First-principles data

Hf4Zr3N7 (C2/m), neutral Zr vacancy (site 1 of 2), 42-atom cell, from the pure elements by N12 (remark: doubtful: it includes the strain energy of another functional's geometry) → E_form 3.06 eV
Si3C4 (Imm2), Ga substituting for Si (site 6 of 6), 8.33% Ga by r2SCAN meta-GGA → lattice parameter a 2.960 Å, b lattice parameter 3.024 Å, lattice parameter c 31.10 Å, average distance from the dopant site to its 4 nearest neighbors 1.962 Å, relative change in volume per atom 1.352 %
TiBr2 (titanium(II) bromide) (C2/m), 2D sheet, layer number N = 1 by r²SCAN+D3(BJ) → valence band maximum below the vacuum level 4.59 eV
Ga5Al3Sb8 (Pm), B substituting for Al (site 2 of 2), 1 in 6 by DD-r²SCANH → calculated largest gap near EF 0.904 eV, calculated E_LUMO − E_HOMO 0.904 eV
Sc-V-Fe compound ScVFe2 (P4/mmm), (110) facet, 6.2 Å thin film by r2SCAN meta-GGA (remark: doubtful) → D(E) averaged from about 0.2 eV below to about 0.2 eV above EF 1.032 states/eV per atom, spin polarisation in the vicinity of the Fermi level -41.24 %, maximum local spin moment 2.511 μ_B
Ba-Sr-In compound Ba4SrIn6 (P-6m2), Vac_In[0] (10-fold site), periodic cell with 33 atoms by r2SCAN meta-GGA → D(E) averaged from about 0.4 eV below to about 0.4 eV above EF 0.641 states/eV per atom
Cs2Cu2SSe (Amm2), (010) facet, 8.0 Å thin film by r²SCAN+SOC (remark: doubtful: it includes the strain energy of another functional's geometry) → surface formation energy 0.32 J m⁻²
barium gold vanadium selenide (BaAu2VSe4) (I222), (010) facet, 7.8 Å thin film by BEEF-vdW (remark: doubtful: it includes the strain energy of another functional's geometry) → surface formation energy 0.12 J m⁻²
Ag3AsCa3Sb2 (P-62m), (10-10) facet, 19.0 Å thin film by HSE06 hybrid DFT (remark: doubtful: it includes the strain energy of another functional's geometry) → surface formation energy 0.82 J m⁻²
vanadium niobium oxide (VNbO4) (P-42_1m), (100) facet, 4.7 Å thin film by PET-OMat-S (machine-learned potential) → surface formation energy 0.88 J m⁻²
Hf2Zr2Co2In5 (P2/m), neutral Co-on-Zr antisite, 33-atom cell, from the pure elements by r²SCAN+rVV10 (remark: doubtful: it includes the strain energy of another functional's geometry) → E_form 2.43 eV
cesium strontium zinc selenide (Cs2SrZn2Se4) (C2/m) by HSE06 hybrid DFT → average volume per atom 31.8 Å^3/atom
Ga2STe2 (Cm) by DFT (PBEsol) → GH 17.97 GPa, E_Hill 44.04 GPa, ν (Hill average) 0.226, polycrystalline P-wave velocity 3.160 km s⁻¹, isotropic aggregate VS 1.881 km s⁻¹, Debye characteristic temperature from elastic data 204.4 K
nickel silicide (Ni5Si2) (Cccm), Vac_Si[0], Si-rich limit, 28-atom supercell by SCAN+rVV10 (remark: doubtful: it includes the strain energy of another functional's geometry) → E_form 3.53 eV
Ti-Co-Cu-Al compound TiCoCuAl (F-43m) by TASK → D(E) averaged from about 0.4 eV below to about 0.4 eV above EF 0.687 states/eV per atom
IrO2, (100) film, about 9 Å thick, with Se for the outermost O by DFT-LDA → D(E) averaged from about 0.2 eV below to about 0.2 eV above EF 0.615 states/eV per atom
4H-zinc monosulfide, As_Zn (site 2 of 2), 1 of 16 replaced by r2SCAN meta-GGA → lattice parameter a 3.821 Å, lattice parameter c 12.65 Å, average distance from the dopant site to its 4 nearest neighbors 2.567 Å, relative change in volume per atom 2.088 %
Cu-Zn compound Cu6Zn (R-3), (11-20) facet, 10.1 Å thin film by r2SCAN meta-GGA → D(E) averaged from about 0.2 eV below to about 0.2 eV above EF 0.299 states/eV per atom
Al3BN2P2 (P3m1), (11-20) facet, 4.9 Å thin film by HSE06 hybrid DFT → valence band maximum below the vacuum level 5.79 eV
La-Sc-Pd-Ga compound LaScPd2Ga2 (P-3m1), (10-10) facet, 15.4 Å thin film by DFT (PBEsol) → surface formation energy 1.63 J m⁻²
ScBiSe3 (P21/m), (100) surface, 13.0 Å film by WC → valence band maximum below the vacuum level 6.09 eV
Cu-In compound Cu11In9 (P2/m), Cd_In (site 1 of 5), 1 of 18 replaced by HSE06 hybrid DFT → D(E) averaged from about 0.4 eV below to about 0.4 eV above EF 0.221 states/eV per atom
BeHg3STe3 (Pm) by DFT (PBEsol) → average volume per atom 28.9 Å^3/atom
barium lanthanum tin oxide (BaLa2SnO6) (P2_1/c), (001) facet, 8.7 Å thin film by DFT (PBEsol) → valence band maximum below the vacuum level 3.94 eV